DFT results

When SSeSr2 (P4/mmm, no. 123) is calculated with LDA (remark: doubtful: it includes the strain energy of another functional's geometry), the ΔH_mix relative to SrSe (Fm-3m) and SrS (Fm-3m) is 14.19 meV atom⁻¹.
We ran PBE+D4 on the neutral Ga_Se defect (site 2 of 2) in Ga2SSe (P3m1, no. 156) (32-atom cell, from the pure elements) (remark: doubtful: it includes the strain energy of another functional's geometry) and found that its formation energy E_f is 3.10 eV.
We ran PBE on barium orthoplumbate (Pbam, no. 55) and found that its static dielectric constant κ is 20.0.
We ran PBE+D3(BJ) on a two-dimensional structure of HfS4Sn (C2/m, no. 12) (1 layer) and found that its enthalpy of formation is -0.99 eV per atom.
When Si2CSn (Pmn21) is calculated with r2SCAN, the mh* (harmonic average over directions) is 0.235 m_e.
When a sheet of NbVS2Se2 is calculated with RPBE (remark: doubtful: it includes the strain energy of another functional's geometry), the mixing energy relative to isostructural VSSe and NbSSe sheets is 1.531 meV atom⁻¹.
We ran PET-OMAD-S+D3(BJ) (machine-learned potential) on a two-dimensional structure of Se5TeW3 (remark: doubtful: the cell and its end members may not have kept one structure) and found that its mixing energy relative to isostructural WTe2 and WSe2 sheets is 4.079 meV atom⁻¹.
We ran PBE on GeMo(001) surface (P213, no. 198) (9.9 Å film) and found that its near-Fermi-level density of states (DOS, window half-width ≈ 0.2 eV) is 0.690 states/eV per atom.
We ran PBE0@PBE on diarsenic triselenide (C2/m, no. 12) and found that its calculated Eg (direct) is 1.653 eV. In experiments on As2Se3 (phase not stated), the smallest direct gap is 2.2 eV (single crystal, optical absorption and photoconduction).
We ran rev-vdW-DF2 on a two-dimensional structure of Sb2Se2Te (R3m, no. 160) (3 layers) and found that its average nearest-neighbor distance ⟨dNN⟩ is 2.930 Å, its distance between the outermost atomic planes is 26.48 Å and its mean spacing of neighbouring layers is 9.744 Å.
We ran PBE on AsKMg (Pmmn, no. 59) (under -3% of biaxial strain in the (100) plane (on the ordered crystal's own axes)) and found that its lattice parameter a is 4.440 Å, its lattice parameter b is 4.632 Å and its lattice constant c is 7.632 Å.
We ran PET-MAD-S 1.6 (machine-learned potential) on PdSi2Ti (P21/m, no. 11) and found that its enthalpy of formation is -0.46 eV per atom.